Crystal & System & Theory & Remark & C_Q (e²qQ/h) of ⁶⁷Zn [MHz] & EFG tensor asymmetry \\
\hline
amorphous InGaZnO4 & Zn atom (bonded to 5 O; 2.84 Å from the defect) at interstitial H (charge -1; as H on metal; nearest metals Zn at 1.6 Å, In at 2.1 Å, Zn at 2.8 Å, In at 3.0 Å and Ga at 3.3 Å) & r2SCAN & such values missed their lab check; a learned potential made the glass; usually not the lowest form at this charge & 20.9 & 0.44 \\